## MoSSe, sheet, bilayer, parallel stacking, Se above a hollow site
hybrid DFT (HSE06) results
calculated energy gap: 1.38 eV

## platinum diselenide (PtSe₂), sheet, bilayer, one layer rotated by 180°, Se directly above Se
PBE+D3(BJ) results
calculated energy gap: 0.85 eV